First-principles data

When a (001)-oriented Pt2Cu13 surface (P-1, No. 2) (10.9-Å-thick slab) is calculated with rev-vdW-DF2, the work function φ is 4.91 eV. We ran vdW-DF2 on a (110)-oriented HfTiMnRh surface (P4mm, No. 99) (10.9-Å-thick slab) and found that its work function φ is 4.53 eV. We ran BEEF-vdW on a (110)-oriented HfV2P surface (Cmcm, No. 63) (12.6-Å-thick slab) and found that its work function φ is 4.03 eV. When a (001)-oriented Ag8Al3 surface (C2/m, No. 12) (10.1-Å-thick slab) is calculated with rev-vdW-DF2, the work function φ is 4.45 eV. We ran LDA on a 2D slab of TaSn3S6Se2 (Pm, No. 6) (1 ML) (remark: doubtful) and found that its work function φ is 5.59 eV. When a (010)-oriented NiCu2Sn4 surface (C2/m, No. 12) (6.2-Å-thick slab) is calculated with HSE12, the work function φ is 4.43 eV. When a (100)-oriented Ni2AuCu surface (I-4m2, No. 119) (5.5-Å-thick slab) is calculated with LDA, the work function φ is 4.97 eV. When a slab cut parallel to the (010) plane of RuIrCo3 (~7 Å thick, indexed on the ordered crystal's axes, outermost Co replaced by Ni) is calculated with HSE06 (remark: doubtful), the work function φ is 4.36 eV. When a (100)-oriented Ca3Mg2In3 surface (Immm, No. 71) (11.7-Å-thick slab) is calculated with PBEsol, the work function φ is 3.54 eV. We ran r2SCAN on a (010)-oriented Y2CoSi2 surface (C2/m, No. 12) (6.1-Å-thick slab) and found that its work function φ is 3.73 eV. When a slab cut parallel to the (001) plane of Nb2W (slab thickness of about 10 Å) is calculated with HSE06, the work function φ is 3.93 eV. We ran HISS on a (100)-oriented TaNi4Ga surface (C2/m, No. 12) (4.2-Å-thick slab) (remark: doubtful: the k-mesh, or the interpolation on it, may be too coarse) and found that its work function φ is 4.49 eV.